DFT results

We ran r²SCAN+rVV10 on the (112) ThCr2Si2-type LuIr<sub>2</sub>Si<sub>2</sub> surface [#139] and found that its electron work function is 4.54 eV. When the (010) surface of LaHfRh2 [Cmcm] is calculated with r²SCAN+rVV10, the electron work function is 2.65 eV. We ran PBE on the (110) cubic NbTc surface [#221] and found that its electron work function is 4.49 eV. When the (210) CsCl-type TiZn surface is calculated with r²SCAN+rVV10, the electron work function is 4.16 eV. We ran PBE on the (101) surface of potarite (PdHg) and found that its electron work function is 4.66 eV. When the (101) surface of LaPt2Si2 [P4/nmm] is calculated with r2SCAN, the electron work function is 2.97 eV. When the (010) orthorhombic CsSc<sub>4</sub>Ru<sub>2</sub>Te surface [#63] is calculated with PBE, the electron work function is 1.81 eV. When the (101) orthorhombic Y<sub>2</sub>Ir<sub>2</sub>Cd surface [#71] is calculated with r2SCAN, the electron work function is 3.27 eV.